First-principles data

Reacted Si2Cl6 (split into Cl4Si2 (on O) and 2 × Cl (on Hf)) on clean monoclinic HfO2(001) slab (coverage 0.95 per nm²) was studied in r2SCAN on r2SCAN+rVV10 geometries (remark: the surface is metastable, as it has a lower form; other products may be lower), where its ΔVL on adsorption with respect to the adsorbate-free substrate equals 0.88 eV.